[PBE] Ga6P2As3Sb in Cm (remark: doubtful: it includes the strain energy of another functional's geometry): formation energy = -0.30 eV per atom
[PBEsol] Co6PtMn in #123, +1.12% shear strain between [001] and [100] (remark: not the ground state): mean distance to the nearest neighbour = 2.465 Å, shortest distance from Mn to its first shell of neighbours = 2.455 Å, longest distance from Mn to its first shell of neighbours = 2.513 Å
[r2SCAN] CaSO4 in #216: theoretical smallest direct gap = 5.724 eV
[LDA] Pd2TiTe4Se2 in #156 (remark: doubtful: it includes the strain energy of another functional's geometry): formation energy = -0.46 eV per atom
[PBEsol] L10 PtFe: lowest optical phonon at the zone centre (negative if imaginary) = 167.2 cm⁻¹
[r2SCAN] InCuC2O6 in #148: volume = 10.4 Å³ per atom
[LDA] Cd2MgS2Se in #156: lowest optical phonon at the zone centre (negative if imaginary) = 33.55 cm⁻¹
[PBEsol] SnHfSi2O8 in #6, +1% biaxial strain in the (001) plane: hole mass (harmonic mean over directions) = 1.653 m_e, energy relative to the unstrained cell = 1.906 meV/atom, mean in-plane stress, positive in tension = 3.312 GPa
[PET-OMat-S (machine-learned potential)] GeSiO4 in #82: volume = 16.0 Å³ per atom
[MACE-MPA-0 (machine-learned potential)] TiSiC2 in #156, P3m1 order with 12% unlike pairs: volume = 11.9 Å³ per atom
[r2SCAN] AlNb2C MAX phase in #194, at 6 GPa: volume = 14.1 Å³ per atom
[PBEsol] CoMnSc in #74 (remark: not the ground state): bulk modulus = 168 GPa